Calculated properties

BaIn$_2$Sb (P4mm) by AM05 => ΔE$_f$ -0.5 eV/atom
SrAlGaTe$_4$ (I222) by SevenNet-0 (machine-learned potential) => ΔE$_f$ -0.8 eV/atom
TaNb2RuN4 (Pmm2) by r2SCAN+SOC => ΔE$_f$ -0.8 eV/atom
Nb$_2$Ni (I4/mcm) by HSE06 => ΔE$_f$ -0.1 eV/atom
Sn$_3$CSi (R3m) by r2SCAN => ΔE$_f$ 0.6 eV/atom
Ga$_6$N$_2$Sb$_3$As (P1) by PET-OMAD-S (machine-learned potential) => ΔE$_f$ -0.1 eV/atom
AuNiSb$_2$ (P-3m1) by r2SCAN => ΔE$_f$ -0.1 eV/atom
Al$_2$PAs (Pmc2$_1$) by PET-OMAD-S (machine-learned potential) => ΔE$_f$ -0.5 eV/atom
Pb$_3$Se$_2$Te (P2$_1$/m) by optB86b-vdW (remark: doubtful: it includes the strain energy of another functional's geometry) => ΔE$_f$ -0.5 eV/atom
AlInGaAsP$_2$ (C222$_1$) by PET-OMAD-S (machine-learned potential) => ΔE$_f$ -0.3 eV/atom
HgYOSe (C2) by PBEsol => ΔE$_f$ -2.0 eV/atom
SrMgAu$_2$ (P4/mmm) by r2SCAN+SOC => ΔE$_f$ -0.6 eV/atom
Ag$_2$TiSTe$_2$ (Cmc2$_1$) by PET-MAD-S 1.6 (machine-learned potential) (remark: doubtful: the cells may differ in a second way, such as a distortion that only some of them made, so their differences needn't come from the stated change) => ΔE$_f$ -0.6 eV/atom
NiCuBi$_2$ (P-3m1) by PET-OMat-S (machine-learned potential) => ΔE$_f$ 0.0 eV/atom
AgAlTe2 (P3m1) by AM05 => ΔE$_f$ -0.2 eV/atom
YLiSTe (R-3m) by PBEsol => ΔE$_f$ -1.6 eV/atom
Ti$_2$SnO$_6$ (P-31m) by RPA@r2SCAN => ΔE$_f$ -2.7 eV/atom
Rb2LiIrBr6 (P-3m1) by TM => ΔE$_f$ -1.4 eV/atom
CaCu$_2$SiS$_4$ (I-42m) by HSE06 => ΔE$_f$ -1.0 eV/atom
TiFe$_2$Al (Fm-3m) by r2SCAN => ΔE$_f$ -0.3 eV/atom
Hf$_3$Ru$_2$Pd (P4/mmm) by SCAN+rVV10 (remark: doubtful: it includes the strain energy of another functional's geometry) => ΔE$_f$ -0.8 eV/atom
AuInSb$_2$ (P4mm) by r2SCAN+D3(BJ)-ATM => ΔE$_f$ 0.2 eV/atom
BaCu (R-3m) by rev-vdW-DF2 => ΔE$_f$ -0.1 eV/atom
In$_2$Ga$_2$S$_3$Se (R3m) by optB88-vdW (remark: doubtful: it includes the strain energy of another functional's geometry) => ΔE$_f$ -0.7 eV/atom
Ag10CoNi (I4/mmm) by PET-OMat-S (machine-learned potential) => ΔE$_f$ 0.1 eV/atom
NbW (Pm-3m) by HSE06 (remark: doubtful: it includes the strain energy of another functional's geometry) => ΔE$_f$ 0.0 eV/atom
CdScAu$_2$Si$_2$ (P-6m2) by PET-OMAD-S (machine-learned potential) => ΔE$_f$ -0.5 eV/atom
Sr$_3$MgO (Pm-3m) by LAK => ΔE$_f$ -1.2 eV/atom
Sc3Ga (I4/mmm) by HSE06 => ΔE$_f$ -0.3 eV/atom
Nb$_3$V$_3$C$_2$N$_4$ (P3m1) by N12 => ΔE$_f$ -0.8 eV/atom
KNaTeBr4Cl2 (C2) by r2SCAN => ΔE$_f$ -1.3 eV/atom
BaCaGa (P4/nmm) by PET-OMAD-S (machine-learned potential) => ΔE$_f$ -0.3 eV/atom